Computed values

crystal & space group & case & theory & remark & energy relative to its best terrace site [eV] \\
\hline
copper (Cu) & Fm-3m, No. 225 & atomic nitrogen adsorbed on the (100) surface, (9 -1 1) vicinal without reconstruction, 11.4 Å wide terraces separated by steps running along [011], step-bound N with bonds to 2 edge Cu and 2 terrace Cu, N–N spacing 7.6 Å along the step & DFT (PBEsol) & not checked against measurements & 0.05 \\
molybdenum (Mo) & Im-3m, No. 229 & atomic hydrogen adsorbed on the (110) surface, (5 4 -1) vicinal without reconstruction, 11.5 Å wide terraces separated by steps running along [1-11], step-bound H with bonds to 2 edge Mo and 1 terrace Mo, H–H spacing 8.1 Å along the step & r2SCAN+rVV10 on rescaled PBEsol geometries & not checked against measurements & 0.03 \\
Pt & Fm-3m & adsorbed atomic H on the (111) surface, unreconstructed, with the B step (close-packed, with a triangular microfacet), on the vicinal (332) surface with terraces 12.8 Å wide, one H per 8.3 Å of step, with H at the step, in an fcc hollow, bonded to 2 Pt of the step's edge and 1 Pt of the terrace & DFT (PBEsol) & not checked against measurements & -0.04 \\
ruthenium (Ru) & P63/mmc, No. 194 & atomic hydrogen adsorbed on the (0001) surface, unreconstructed vicinal (01-19) surface with alternating A and B steps, mean terrace width 10.5 Å, H in an fcc site at the close-packed B step (triangular microfacet), bound to 2 step-edge and 1 terrace Ru atoms, one H per 8.1 Å of step length & DFT (PBEsol) & not checked against measurements & -0.03 \\
silver (Ag) & Fm-3m, No. 225 & atomic chlorine adsorbed on the (111) surface, non-reconstructed (557) slab, terraces 14.1 Å across, Cl at the (100)-type close-packed step, line density 1/(8.6 Å), Cl–Ag bonds: 2 to the step edge & r2SCAN+rVV10 on rescaled PBEsol geometries & not checked against measurements & -0.12 \\